formula, symmetry, case, method, remark, result
amorphous-phase Ga2O3, -, "H atom (of a hydroxyl; nearest O at 0.976 and 2.17 Å; its O has Ga at 1.88 Å (which has 4 O), Ga at 1.94 Å (5 O)) at interstitial H (charge +1; as a hydroxyl; nearest metals Ga at 2.4 Å, Ga at 2.5 Å, Ga at 3.0 Å, Ga at 3.1 Å and Ga at 3.2 Å)", r²SCAN, "such values missed their lab check, which had only other elements; a learned potential made the glass", NQCC C_Q for ²H 0.263 MHz; EFG asymmetry parameter η 0.09
solid Bi(C3HF6O)3(py)2 (C3HF6O has SMILES [O-]C(C(F)(F)F)C(F)(F)F), -, "molecular crystal structure, sp. gr. P32, primitive cell containing 3 f.u.", r2SCAN-D4//rev-vdW-DF2, the same calculation in rev-vdW-DF2 missed its lab check on differences between like compounds, energy of sublimation in the static-lattice approximation 155.0 kJ mol⁻¹; enthalpy change on sublimation at 298 K 149.5 kJ mol⁻¹; D4 dispersion correction to the static sublimation energy 84.1 kJ mol⁻¹
chlorine substituted on an Si site at the coincidence interface of tetragonal MoSi2(110) with N-terminated wurtzite-structure AlN(000-1), -, "one solute atom per 0.71 nm², with AlN strained -2.8% and -3.1% to fit a 4:9 surface-cell match at 0.1° rotation", GGA-PBEsol, "the same calculation in r2SCAN missed its lab check; an idealized interface, with no sites tried inside the AlN; the conductor would break within itself first; the fracture surfaces are metastable", "Rice-Wang change in cleavage work per impurity atom (negative when embrittling), impurity left on the MoSi2 side of the cleaved interface -3.34 eV"
"In-Ga-Zn oxide (amorphous, 2:1:2 metal atomic ratio)", -, "O atom (bonded to 2 In, 1 Ga and 1 Zn; 2.34 Å from the defect) at interstitial H (charge +1; as a hydroxyl; nearest metals Zn at 2.3 Å, Ga at 2.5 Å, Zn at 2.5 Å, In at 2.7 Å and Ga at 2.9 Å)", r²SCAN, "not checked against measurements; a learned potential made the glass; without the cell's charged background, about 0.2 eV higher per unit of positive charge; with the core hole its sign may differ", initial-state contribution to the O 1s binding energy shift from the average over O atoms in the defect-free film -0.69 eV; initial-state chemical shift of the O 1s XPS binding energy from the same atom's defect-free value -0.06 eV
"ZrO2:Ge,Sn (6.25 and 6.25 cat%, respectively) in the monoclinic P21/c phase", -, "fully relaxed Zr28Ge2Sn2O64 supercell, one special quasi-random structure", r²SCAN, not checked against measurements, mean high-frequency relative permittivity 4.78
hydroxylated m-ZrO2(-111) at a bridging OH coverage of 4.5 nm⁻², -, "C atom (bonded to 2 H, O and C; one of 4 alike) of intact adsorbed Si(OEt)4, coverage = 0.75/nm2", HSE06 ΔSCF on r2SCAN+rVV10 geometries, not checked against measurements; a bond of the surface opens, "C 1s BE shift vs. the C bonded to C, O and 2 H in tetraethoxysilane vapour -0.56 eV"
gas-phase protolysis Rh(EtCp)(chd) + HCl → Rh(chd)Cl + EtCpH, -, "EtCpH: 1-ethylcyclopentadiene, chd: 1,3-cyclohexadiene", PW6B95-D3(BJ)//ωB97X-D3(BJ), the same calculation in ωB97M-V missed its lab check on activation energies; the saddle lies below the separated products, "ΔH‡ (298 K, singlet path, vs. separated reactants) 79.3 kJ mol⁻¹"
excess bromine atom in a-WSi2, -, "in one cell, at the most stable site, with nearby atoms W 2.55, W 2.59, Si 2.86, W 2.96 Å away, without zero-point energy", PBEsol on rescaled r2SCAN geometries, "not checked against measurements; a site's energy may be too low, if the glass itself settled; a most stable site has a host atom moved to another place, and a lower one may have been missed; a learned potential made the glass", "E_sol (most stable site, per atom, vs. Br2 gas) 0.82 eV"
"F-bearing amorphous Al2O3, rearranged", -, "one impact of a neutral 50 eV Ar atom, θi = 0°, aim point 0.1 Å off the centre of the largest gap between the top atoms, impact parameters 0.39 Å to Al (1.4 Å below the top) and 1.55 Å to O (0.9 Å below the top), T = 0 K, at the instant of maximum force on the projectile", r2SCAN+rVV10 on r2SCAN geometries, "not checked against measurements; one trajectory, not a mean; a learned potential made the glass", potential energy with respect to the substrate at rest and the projectile at infinite separation 25.20 eV
monoclinic HfO2, -, "nearest-neighbor Lu(Hf)–Sc(Hf) pair, charge -1, spin 1/2, about C1 symmetry, nucleus: Hf with 7 O at 2.04 to 2.23 Å, 2.2 Å from the atom with the most spin", DD-PBE0 on HSE06 geometries, this charge is never the stable one, spin-up minus spin-down electron count in the atom's Voronoi cell -0.012 electrons
"the aqueous conversion of [Ru(C6H4O2)2(OH)(H2O)]²⁻ (octahedral, doublet, ligand bound by 4 phenolic O) to [Ru(C6H4O2)2(OH)]²⁻ (square pyramidal, quartet, ligand bound by 4 phenolic O)", -, "balanced by liquid water; ligand, in any protonation state: catecholate", ωB97M-V/SMD//B3LYP-D4 with no outer waters, not checked against measurements, standard Gibbs energy difference (products − reactants) at 25 °C 65.1 kJ mol⁻¹
MgZn7Se8, F-43m, "Si on Mg's site, an ordered alloy", r²SCAN, -, N_unpaired (q = +2) 0.0; N_unpaired (q = +1) 1; N_unpaired (q = 0) 0.0
"H2O2/HCl oxidation of the Ge-H bond in the SiGe cluster model GeH2(SiH3)-H, in water", -, "1 mol dm⁻³ preassociated etchant, 3 further water molecules treated explicitly, oxidation in one elementary step", PBE0-D3(BJ)/SMD//B3LYP-D4, "this method missed its lab check; B3LYP-D4 and ωB97M-V disagree, so the saddle may be misplaced; ωB97M-V's barriers for Ge and SiGe are far above those from measured etch rates", Gibbs free energy barrier at 25 °C (largest rise from the reactants or any preceding minimum) 106.3 kJ mol⁻¹; log10 of the Eyring rate constant per bond (s⁻¹) at 25 °C and 1 M preassociated etchant -5.8
"parallel-stacked CdI2-type ZnBr2-on-SnS2 bilayer, AbC AbC", -, "stacking listed bottom to top, anions in uppercase, layers strained to a common in-plane lattice constant", optB86b-vdW, not checked against measurements, dipole potential step (upper vacuum relative to lower vacuum) 133.2 mV; rigid-layer shear mode frequency 16.5 cm-1; interlayer breathing mode frequency in the rigid-layer approximation 30.4 cm-1
"SiO2(101) (α-cristobalite, 4.9 single silanols/nm²)", -, "band of the bend of OH bonded to Hf (2 modes per cell) at the reacting site before the step Hf-O-H* + Zr(NMe2)4 → Hf-O-Zr(NMe2)3* + HNMe2 (earlier: HfCl4 binds at O-H and loses Cl as HCl, then H2O replaces the grafted group's Cl with OH, releasing HCl (three times)), simulation cell of 1.6 nm²", rev-vdW-DF2, "not checked against measurements; less sure, as it couples to atoms that were held", IR intensity per cell from the dynamic dipole normal to the surface 4.1 km/mol
Nb, Im-3m, Nb-site Cr at the energy barrier top for 1/2[1-11] shear on (110), RPBE on r2SCAN geometries, not checked against measurements; this method finds another magnetic state, "E_seg at the site nearest the fault plane, negative for binding 0.047 eV; segregation energy at the lowest-energy site near the fault (negative = bound) -0.006 eV"